First-principles data

compound & symmetry & case & method & remark & result \\
\hline
AgMnSc$_{2}$C & P4/mmm & applied [001]–[110] shear of +2.25% & PBEsol+DMFT & - & largest lasting moment of a d shell in the paramagnet 2.536 μB; largest instantaneous moment of a d shell 2.963 μB \\
InSc$_{2}$Te & R3m & - & mBEEF & - & formation energy -0.70 eV/atom \\
rhombohedral YOCl & - & - & r²SCAN+D3(BJ) & - & hole mass (harmonic mean over directions) 2.057 m_e; shear modulus (Hill average) 22.22 GPa; Young's modulus (Hill average) 56.73 GPa; elastic constant C11 134.7 GPa; elastic constant C12 46.21 GPa \\
Ag$_{3}$Hf & Pm$\bar{3}$m & - & rev-vdW-DF2 & doubtful: it includes the strain energy of another functional's geometry & formation energy 0.21 eV/atom \\